First-principles data

r²SCAN-L predicts that a neutral missing Al atom in TiMo2Al2 (P4/mbm, tetragonal) (30-atom simulation cell, with respect to the elemental phases) (remark: doubtful: it includes the strain energy of another functional's geometry) has a formation energy of 2.97 eV.
DFT-HSE06 gives In substituting for B (3-fold site) in LaB3O6 (C2/c) (1 in 12) a substitution energy of 4.45 eV.
WC predicts that Ru3CuAl2 (P-3m1, trigonal) has a density of states within about 0.2 eV of the Fermi level of 1.085 states/eV per atom.
DFT (LDA) predicts that a Cl-on-O substitution in MgHOF (Pnma, orthorhombic) (site fraction 1/8) (remark: doubtful: it includes the strain energy of another functional's geometry) has a substitution energy of 6.43 eV.
DFT-r2SCAN predicts that a Te-on-As substitution in ordered Al0.25In0.75As (P-43m, cubic) (site fraction 1/16) has a lattice constant a of 6.046 Å, a mean distance from the doped site to its 4 nearest neighbours of 2.858 Å and a change in volume per atom of 2.580 %.
DFT-PBEsol predicts that the CoCuSn4 (11-20) surface (R-3m, rhombohedral) (slab thickness = 4.4 Å) has a surface energy of 0.83 J/m2.
DFT-HSE06 gives a neutral C interstitial in Y2AuZn3Ga4 (P-4m2) (30-atom cell, from the pure elements) (remark: doubtful: it includes the strain energy of another functional's geometry) a formation energy of 2.72 eV.
DFT-r2SCAN predicts that an In-on-Ga substitution in TiRhPdGa (I-4m2, tetragonal) (site fraction 1/8) has a density of states within about 0.4 eV of the Fermi level of 0.520 states/eV per atom.
rVV10 gives a neutral Cl vacancy (site 3 of 3) in TiCl3 (C2/c) (32-atom cell) a density of states within about 0.4 eV of the Fermi level of 0.557 states/eV per atom, a spin polarisation near the Fermi level of 84.93 %, a net spin moment of the cell of 9 μB and a largest spin moment on one atom of 1.101 μB.
DFT-PBEsol predicts that the Rb2CaSn2Se4 (010) surface (C2/m, monoclinic) (slab thickness = 8.3 Å) has a surface energy of 0.33 J/m2.
Stillinger-Weber (force field) gives ordered Zn0.5Cd0.25Hg0.25Te (I-42m, tetragonal) an elastic constant C44 of 19.74 GPa, a highest zone-centre vibration of the computed cell of 260.9 cm⁻¹, a Poisson's ratio (Hill average) of 0.329, a longitudinal speed of sound in a polycrystal of 3.352 km/s, a transverse speed of sound in a polycrystal of 1.691 km/s and an elastic Debye temperature of 179.7 K.
rVV10 gives a W-on-Ti substitution (site 1 of 3) in Ti4Ni3 (R-3, rhombohedral) (site fraction 1/16) (remark: doubtful: it includes the strain energy of another functional's geometry) a substitution energy of -0.35 eV.